Computed values

r2SCAN with semicore states gives an O atom (bonded to 3 In and 1 Zn at 2.03 to 2.20 Å) in amorphous indium gallium zinc oxide with an atomic ratio of In:Ga:Zn = 5:1:6 (pristine, quenched model 5) (remark: such values missed their lab check; a learned potential made the glass) a quadrupole coupling C_Q of ¹⁷O of 1.79 MHz.
PBEsol ΔSCF on r2SCAN+rVV10 geometries gives a C atom (bonded to 3 H and Si; one of 6 alike) of intact adsorbed SiMe3(NHSiMe3) on ZrO2(-111) (monoclinic, clean surface) (surface coverage 0.75 nm⁻²) (remark: not checked against measurements; at best metastable, as a reacted form is lower) a core-level C 1s binding-energy shift (relative to C bonded to 3 H and Si in gaseous SiMe3(NHSiMe3)) of -0.02 eV.
r2SCAN gives W at the Cu(111)/TaN(0001) coincidence interface with Ta-terminated WC-type TaN (substitutional at the Cu site under greatest compression, 0.66 nm² per solute, 4:3 supercell matching, rotation 30°, in-plane strain in TaN of -0.6% and -0.6%) (remark: not checked against measurements; an idealized interface, with no sites tried inside the TaN) a segregation energy from a substitutional site in bulk Cu (negative if bound) of -0.28 eV.
HSE06 on r2SCAN geometries gives Cd on In's site at the P core of the 30° Shockley partial in InP (space group F-43m) (Burgers vector 1/6⟨112⟩, line along ⟨110⟩, glide plane (111), core structure: glide set, with its core atoms paired along the line, one defect per 16.7 Å of line) (remark: the same calculation in r2SCAN missed its lab check in Si; includes the potential of a charged line, which depends on the cell) a binding energy to the dislocation (positive if they attract, Fermi level 0.55 eV above the valence band) of 0.41 eV and a binding energy to the dislocation (positive if they attract, Fermi level 1.29 eV above the valence band) of 0.41 eV.
rev-vdW-DF2 gives SiCl4 on Si-terminated C54 TiSi2(111) with preadsorbed C6H6 (1.7 nm⁻²) (1.82 nm² surface supercell) a longest Cl-Si bond length within the adsorbate of 2.04 Å.
HSE06 gives fluorine substituting for oxygen in amorphous gallium zinc oxide with Ga:Zn = 1:1 (first shell of the O site before the defect is introduced: Ga at 1.80 Å, Zn at 1.85 and 1.96 Å) (remark: a learned potential made the glass; not checked against measurements; one site in one model; includes a lasting rearrangement of the glass) a Fermi level, counted upwards from the conduction band minimum, at which the ion takes two electrons and parts into a neutral O vacancy and a distant ion (charge +1) of -0.28 eV.
PBEsol predicts that wz-GaN:Mg,Sn with 8.33% Mg and 8.33% Sn as percentages of all cation sites (zero stress, single Ga40Mg4Sn4N48 SQS, homogeneous polarization switching via the nonpolar h-BN-like phase) (remark: not checked against measurements) has a switching barrier of 383.8 meV per formula unit, an energy of the reversed state relative to the start, with the dopants left in place of 1.5 meV per formula unit and a spontaneous polarization (half the charge switched along c) of 129.3 μC/cm².
rev-vdW-DF2 with HSE06 band edges predicts that an Au atom occupying an In lattice site in ordered In0.25Al0.75As (space group P-43m) (ordered alloy, chemical potentials referenced to the elemental phases) (remark: not checked against measurements) has a formation energy with Fermi level in mid gap of 1.74 eV and a most stable charge with Fermi level in mid gap of -1 e.
PBEsol ΔSCF on r2SCAN+rVV10 geometries gives a surface Ti atom (bonded to 5 O, and to O of the adsorbate; 0.8 Å below the adsorbate-free surface's top heavy atom) beside intact adsorbed O3 on TiO2(101) (anatase, clean surface) (surface coverage 0.86 nm⁻²) (remark: its calibration, in a metal, may not carry over; less sure for a transition metal in a compound) a core-level Ti 2p3/2 binding energy (from the vacuum level of the adsorbate-free surface, calibrated to one measured line) of 462.94 eV.
optB88-vdW//rev-vdW-DF2 gives the reaction H2* + O* → OH* + H* on Si-terminated Mo3Si(110) precovered with 14.8 O per nm² (1.35 nm² surface supercell) (remark: the same calculation in rev-vdW-DF2 missed its lab check on clean surfaces' barriers; the surface itself rearranges; the layer rearranges into a higher form than its reference, and a lower one may exist; the layer has a lower arrangement that the search missed) a reverse activation barrier from the separately adsorbed products of 2.77 eV.
r2SCAN predicts that a La atom occupying an Al lattice site adjacent to a C atom occupying an Al lattice site in α-alumina (q = -2, point group C1) has a mean distance from C to 2 O neighbours (for the defect's C) of 1.429 Å and a net spin moment of 1 μB.
PBEsol ΔSCF on r2SCAN+rVV10 geometries predicts that a surface Zn atom (bonded to 4 O; 1.3 Å below the adsorbate-free surface's top heavy atom; one of 2 alike) beside the adsorbed product of the step O-H* + Ti(OiPr)4 → O-Ti(OiPr)3* + iPrOH on hydroxylated w-ZnO(0001) with a bridging OH coverage of 5.6 nm⁻² (surface coverage 0.92 nm⁻²) (remark: its lab check passed, but had no case like this; the slab has an unscreened polarization field; the slab's own field lowers the top's lines by roughly 0.2 eV against the substrate's; the product may have lower forms) has a core-level Zn 2p3/2 binding-energy shift (relative to the substrate's own line) of 0.47 eV.